r2SCAN+rVV10 run on α-cristobalite SiO2(101) slab bearing 4.9 single silanols (≡Si-OH) per square nanometer of surface, band of the O-H stretch of weakly hydrogen-bonded OH bonded to Si (2 modes per cell) at the reacting site before the step O-Ru(C5H5)* + HCOOH → O-Ru(O2CH)* + CpH (earlier: RuCp2 binds at O-H and loses Cp as CpH), 1.6 nm² per periodic cell (remark: such values missed their lab check in r2SCAN+rVV10; rough for a hydrogen-bonded group) finished: anharmonic wavenumber (Morse estimate) = 3480 cm-1